Calculated properties

r2SCAN+rVV10 run on perovskite PbTiO3:Zr (6 Zr_Ti per 8 f.u.), one quasi-random cell, stress-free, space group Cc (remark: not checked against measurements) finished: effective coordination number of Zr = 5.8, largest displacement of Zr from its ideal site = 0.21 Å, mean bond length of Ti = 1.922 Å, shortest bond of Ti = 1.808 Å, effective coordination number of Ti = 4.7, largest displacement of Ti from its ideal site = 0.31 Å
HSE06 run on (V_O + N) near the interface of Al0.25Ga0.75N(0001) with overlying Al2O3, 0.8 Å into the amorphous Al2O3 from interface 1, the Ga face, (0001), of Al0.25Ga0.75N against Al2O3 (remark: one site in one model; the glass itself may hold the carrier; this method missed its lab check) finished: transition level above valence band of Al0.25Ga0.75N (+2/+1) = 0.58 eV
r2SCAN+rVV10 run on a single Zn adatom at a close-packed step of W(110) (remark: this method missed its lab check on barriers; the slab's magnetism may be an artefact) finished: hopping barrier on the upper terrace = 0.326 eV, hopping barrier along the step's foot = 0.381 eV, barrier for descending the step by a hop, from its upper edge = 0.463 eV, Ehrlich-Schwoebel barrier by a hop (descent saddle less terrace saddle) = 0.194 eV
HSE06 on r2SCAN geometries run on non-crystalline Ga2O3, Ga atom (bonded to 5 O; 3.51 Å from the defect) at interstitial H (charge +1; as a hydroxyl; nearest metals Ga at 2.4 Å, Ga at 2.5 Å, Ga at 2.7 Å, Ga at 3.0 Å and Ga at 3.5 Å) (remark: such values missed their lab check; a learned potential made the glass; includes a lasting rearrangement of the glass) finished: quadrupole coupling C_Q of ⁷¹Ga = 22.2 MHz
LAK on r2SCAN geometries run on amorphous In-Ga-Zn oxide (In:Ga:Zn = 10:1:1), O atom (bonded to 3 In and 1 Ga; 3.09 Å from the defect) at an O vacancy (charge 0; the missing O was bonded to 2 In and 1 Ga; nearest metals Ga at 1.5 Å, In at 1.6 Å, In at 2.3 Å, In at 3.2 Å and In at 3.5 Å) (remark: such values missed their lab check; a learned potential made the glass) finished: quadrupole coupling C_Q of ¹⁷O = -3.30 MHz
HSE06-D3(BJ)//r2SCAN+rVV10 run on (0001) surface of β-Si3N4 covered with NH2 (6.0 nm⁻²) and NH (6.0 nm⁻²), reaction N-H* + SiMe2Cl2 → N-SiMe2Cl* + HCl (first ligand exchange), 1.50 nm² cell (remark: r2SCAN+rVV10 missed its lab check on barriers) finished: activation barrier (from the adsorbed state) = 0.67 eV, transition-state energy (relative to the separated reactants) = 0.14 eV
HSE06 on r2SCAN+rVV10 geometries run on polar orthorhombic (Pca21) Hf0.5Zr0.5O2 with Sr on 3.12% of the cation sites and compensating vacancies on 1.56% of the O sites, clamped to the polar phase's (111) plane at -3% biaxial strain, in its own lowest orientation, one quasi-random Zr16Hf15SrO63 cell (remark: not checked against measurements) finished: calculated band gap (counting any defect levels) = 5.20 eV
r2SCAN+rVV10 run on OH/H-terminated Si0.5Ge0.5(100) (OH on Si and H on Ge in each dimer, alternating sides of the row), etch step (*Ge)(*GeH)(*Si)Si(OH) + HCl(g) → (*Ge)(*Si)SiCl(OH) + *GeH2 (HCl breaking the Si-Ge dimer bond), at the Si that starts bonded to O at 1.66, Si at 2.36, Ge at 2.40 and Ge at 2.46 Å, whose 2.46 Å bond breaks, 1.22 nm² cell (remark: one random arrangement of the alloy) finished: change in the cell's outward dipole (after the step, with any gaseous product gone, from the surface before the step) = -0.08 e Å
HSE06 on r2SCAN geometries run on amorphous GaZnO_x (Ga/Zn = 2/1), O atom (bonded to 1 Ga and 2 Zn; to 2 Ga and 2 Zn without the defect; 3.55 Å from the defect) at interstitial H (charge -1; as a hydroxyl; nearest metals Zn at 2.3 Å, Ga at 2.4 Å, Zn at 2.9 Å, Ga at 2.9 Å and Ga at 3.1 Å) (remark: such values missed their lab check; a learned potential made the glass; metals trap two of the electrons; includes a lasting rearrangement of the glass) finished: quadrupole coupling C_Q of ¹⁷O = -4.33 MHz
r2SCAN-D4//ωB97X-D3(BJ) run on gas-phase dissociative electron attachment e⁻ + S(OiPr)2 → S(OiPr)⁻ + OiPr (remark: not checked against measurements) finished: thermochemical threshold energy at 0 K = 1.03 eV
r2SCAN+rVV10 run on one CO molecule on free-standing monolayer h-BN with a triangular 16-atom hole (ten B and six N) whose 12 rim atoms are replaced by O, the relaxed defect's two sides differ, and one is called the upper, in its physisorption well on the upper side finished: height of its centre of mass above the sheet's mid-plane = 2.83 Å, lateral distance of its centre of mass from the defect's centre = 4.37 Å, angle between the line from the molecule's O to its C and the normal that points away from the sheet = 93 degrees, Bader charge of the molecule = 0.00 e, shortest distance from the molecule's C to the sheet's O = 3.04 Å, shortest distance from the molecule's C to the sheet's B = 3.37 Å
HSE06 + transition-state theory with a kT/h prefactor run on Si dangling bond back-bonded to two Si and one O near the HfO2/Si(001) interface, 0.4 Å into the Si from interface 1, the upper (001) face of Si against HfO2, total charge +1, reaction: Si-H → bare Si + H in a nearby bond (remark: one path at one site in one model; this method missed its lab check) finished: log10 of the zero-point-corrected reverse rate per second (at 125 °C) = 2.2, log10 of the zero-point-corrected reverse rate per second (at 400 °C) = 6.8
DD-r2SCAN run on 2H-AlN, Be_Al-C_N pair, in its lowest form at each charge (remark: the pair may not be bound; not checked against measurements) finished: relaxation volume (charge -2, Fermi level at the valence band top) = 1.3 Å³, relaxation volume (charge -2, Fermi level at the conduction band bottom) = -12.8 Å³, slope of the formation energy with tensile biaxial strain in the (001) plane (charge -2, Fermi level at the valence band top) = -267 meV/%, slope of the formation energy with tensile strain under uniaxial stress along [100] (charge -2, Fermi level at the valence band top, minimum over orientations) = -96 meV/%, slope of the formation energy with tensile strain under uniaxial stress along [100] (charge -2, Fermi level at the valence band top, maximum over orientations) = -93 meV/%
HSE06 (partly with r2SCAN force constants) + T-matrix and Boltzmann transport run on GaInZnO4 (space group R3m, #160), Sr_Ga defect, ordered model, charge -1, no free-carrier scattering, 1e20 defects/cm³ (remark: the same calculation in r2SCAN missed its lab check on dopants that give free carriers; the defect's scattering is probably a little low; the real, disordered material conducts heat much less well) finished: lattice thermal conductivity at 300 K (perpendicular to c) = 21.2 W/(m K), lattice thermal conductivity at 300 K (along c) = 14.9 W/(m K)
ωB97M-V/SMD//B3LYP-D4 with no outer waters run on [Pt(C2O4)2]²⁻ anion in water, square planar, singlet, ligand bound by 4 carboxyl O; ligand, in any protonation state: oxalate finished: intrinsic atomic orbital charge on Pt = 0.88 e, mean intrinsic atomic orbital charge per oxalate ligand = -1.44 e
PBEsol on r2SCAN geometries run on Ni3Si (space group Pm-3m), Fe migration by the vacancy mechanism, on Ni's site, paired with a vacancy of Ni (remark: the same calculation in r2SCAN missed its lab check; an upper bound) finished: activation energy of diffusion at a fixed vacancy concentration = 1.09 eV
rev-vdW-DF2 run on reaction SiH3CH3* → CH3* + SiH3* on Ru/Si-terminated CsCl-type RuSi(110) precovered with 13.4 O per nm², 0.97 nm² cell (remark: this method missed its lab check on clean surfaces' barriers; the layer has a lower arrangement that the search missed; the surface itself rearranges; counts from the reactant's rearranged layer; the top may be too high, as its layer is in a higher form than the reactant's; may include a further rebuilding of the surface) finished: energy of the transition state relative to the gas-phase reactant = 3.56 eV
r2SCAN run on fluorite CaF2, La_Ca-O_F pair, in its lowest form at each charge (remark: the supercell may bias an open shell's anisotropy; not checked against measurements) finished: lowest principal value of the elastic dipole (positive if it expands the crystal) (charge +1, Fermi level at the valence band top) = 3.9 eV, middle principal value of the elastic dipole (positive if it expands the crystal) (charge +1, Fermi level at the valence band top) = 8.2 eV, highest principal value of the elastic dipole (positive if it expands the crystal) (charge +1, Fermi level at the valence band top) = 8.6 eV
PBEsol run on perovskite CaTiO3 with 1 Nd for Ca and 1 Al for Ti in 8 formula units, one quasi-random cell, stress-free, space group P1 (remark: not checked against measurements) finished: lowest zone-center optical phonon (40-atom cell, no LO-TO splitting) = 59 cm-1, highest zone-center optical phonon (40-atom cell, no LO-TO splitting) = 799 cm-1
HSE06-D3(BJ)//r2SCAN+rVV10 run on Si(100)-(2×1) fully terminated by H–Si–Si–OH dimers, all oriented the same way along the row, reaction O-H* + O-Ti(NMe2)3* → (O)2Ti(NMe2)2* + HNMe2 (later ligand exchange; following O-H* + Ti(NMe2)4 → O-Ti(NMe2)3* + HNMe2; the grafted Ti is bonded to one O of the surface), 1.18 nm² cell (remark: its k-points omit Γ, so the gap may be too wide; may be largely strain) finished: calculated gap of the thin slab with its surface states (after the step, with any gaseous product gone) = 1.98 eV, highest occupied level of the slab (after the step, with any gaseous product gone, relative to vacuum) = -4.78 eV, lowest unoccupied level of the slab (after the step, with any gaseous product gone, relative to vacuum) = -2.80 eV
r2SCAN run on F on O's site in amorphous In-Zn oxide (In:Zn = 2:1), charge +1, as a fluoride ion, with F bonded to In at 2.14 Å, In at 2.31 Å, In at 2.46 Å (remark: a learned potential made the glass) finished: highest harmonic wavenumber of the defect's atoms, with the host held = 378 cm-1, Bader charge of that F = -0.81 e
LAK with a full core hole on r2SCAN geometries run on amorphous mixed oxide of indium, gallium and zinc in the atomic proportions 2:1:2, O atom (of those within 4 Å) whose 1s level changes most at an O vacancy (charge 0) (remark: such values missed their lab check; a learned potential made the glass; some sites may ionize in a larger cell; some sites include a lasting rearrangement of the glass) finished: onset of the O K-edge absorption (where the cross-section reaches 0.25 Mb, with 1 eV broadening, calibrated to ZnO's measured peak, mean over the 3 sites where it's bonded to 1 In and 2 Ga) = 531.96 eV, centroid of the O K-edge absorption (over 528 to 548 eV, with 1 eV broadening, calibrated to ZnO's measured peak, mean over 27 sites) = 538.53 eV, centroid of the O K-edge absorption (over 528 to 548 eV, with 1 eV broadening, calibrated to ZnO's measured peak, lowest of 27 sites) = 538.08 eV, centroid of the O K-edge absorption (over 528 to 548 eV, with 1 eV broadening, calibrated to ZnO's measured peak, highest of 27 sites) = 539.14 eV, scatter (1σ) of the centroid of the O K-edge absorption (over 27 sites) = 0.30 eV
r2SCAN on HSE06 geometries run on rutile SnO2 (space group P4_2/mnm, #136), F_O-Zn_Sn pair, charge 0, spin 1/2, about Cs symmetry, nucleus: Zn with 4 O at 1.97 to 2.08 Å, part of the defect, 2.3 Å from the atom with the most spin (remark: the isotropic part lacks core polarization) finished: isotropic ⁶⁷Zn hyperfine coupling a = -5.43 MHz, axial ⁶⁷Zn hyperfine coupling b (A∥ = a + 2b) = 0.18 MHz
r2SCAN ΔSCF on r2SCAN+rVV10 geometries run on bare Ir(111), C atom (bonded to 3 H and C; one of 4 alike) of intact adsorbed Zr(NEtMe)4, coverage 0.63 per nm² (remark: not checked against measurements; a charge-transfer final state, so the main line may lie higher) finished: core-level C 1s binding-energy shift (relative to C bonded to 3 H and C in gaseous Zr(NEtMe)4, after adding the adsorbate-free surface's work function) = 0.06 eV, final-state (screening) part of the C 1s shift (relative to C bonded to 3 H and C in gaseous Zr(NEtMe)4, after adding the adsorbate-free surface's work function) = -1.60 eV
DD-PBE0 on HSE06 geometries run on A-La2O3, Hf_La-Sr_La pair, charge +1, spin 1/2, about C1 symmetry, nucleus: Sr with 6 O at 2.41 to 2.76 Å, part of the defect, 5.46 Å from the atom with the most spin (remark: a lower, rearranged state exists; the isotropic part lacks core polarization) finished: isotropic ⁸⁷Sr hyperfine coupling a = 0.13 MHz, axial ⁸⁷Sr hyperfine coupling b (A∥ = a + 2b) = -0.03 MHz
LAK with a full core hole on r2SCAN geometries run on amorphous In-Ga-Zn oxide (In:Ga:Zn = 1:4:1), O atom (neighbours Ga at 1.87 Å (which has 4 O), Zn at 2.02 Å (4 O), Ga at 2.15 Å (5 O), Zn at 2.20 Å (4 O)), defect-free, quenched sample 4, 1 eV broadening, energy scale calibrated to ZnO's measured peak (remark: not checked against measurements; a learned potential made the glass) finished: peak cross-section of the O K-edge absorption (1st of 3 peaks) = 1.52 Mb, peak cross-section of the O K-edge absorption (2nd of 3 peaks) = 0.67 Mb, peak cross-section of the O K-edge absorption (3rd of 3 peaks) = 0.44 Mb
r2SCAN+rVV10 run on bare a-HfO2 slab, ligand transfer O* + CF4 → O-CF3* + F*, which hands F to a top Hf atom (originally bonded to 5 O), 1.19 nm² cell (remark: one patch of a glass that a learned potential made) finished: length of the new F-Hf bond in the product = 1.89 Å, length of the new C-O bond in the product = 1.34 Å
r2SCAN run on Aurivillius-phase Ta2Bi2SrO9 (space group Cmc2_1, #36), Li_Sr defect finished: unpaired electrons (charge +1) = 0.0, unpaired electrons (charge 0) = 1, unpaired electrons (charge -1) = 0.0
r2SCAN+rVV10//rev-vdW-DF2 run on HCOOH(ads) → CHOH(ads) + O(ads) on Mo(321) at a Br precoverage of 6.3 nm⁻², 1.11 nm² cell (remark: not checked against measurements) finished: reaction energy (each species adsorbed separately) = -1.24 eV
HSE06 run on O_i near the a-Al2O3/a-In3GaZn2O8 interface, 1.3 Å into the amorphous Al2O3 from interface 1, bonded to 2 O at charge +2, bonded to 3 Al at charge -2 (remark: one site in one model; one charge is only metastable; the glass itself may hold the carrier; includes a wider rearrangement of the stack; not converged with the cell's size; its depth differs with its charge; this method missed its lab check) finished: transition level above valence band of amorphous In3GaZn2O8 (+2/+1) = -0.01 eV, transition level below conduction band of amorphous In3GaZn2O8 (+2/+1) = 2.27 eV, transition level above valence band of amorphous Al2O3 (+2/+1) = -0.12 eV, transition level below conduction band of amorphous Al2O3 (+2/+1) = 5.55 eV
HSE06 run on diamond-cubic Ge (space group Fd-3m), Mg on Ge's site, at the measured lattice, charge -1, spin 1/2, about Cs symmetry (remark: not fully relaxed; probably depends on the cell's size; sensitive to the k-mesh) finished: net spin on all the Ge atoms = 0.93 electrons, net spin on all the Mg atoms = 0.07 electrons
r2SCAN + transition-state theory with a kT/h prefactor run on threefold-coordinated Si atom with one dangling bond and three Si neighbours, near the interface between HfSiO4 and Si(001), 0.6 Å into the Si from interface 1, the upper (001) face of Si against HfSiO4, total charge -1, reaction: Si-H + H in a bond of the channel → bare Si + H2 (remark: one path at one site in one model; the bonds that change differ from those named; the same calculation in HSE06 missed its lab check) finished: log10 of the zero-point-corrected forward rate per second (at 125 °C) = 4.3, log10 of the zero-point-corrected forward rate per second (at 400 °C) = 8.0, log10 of the zero-point-corrected reverse rate per second (at 125 °C) = 3.6, log10 of the zero-point-corrected reverse rate per second (at 400 °C) = 7.6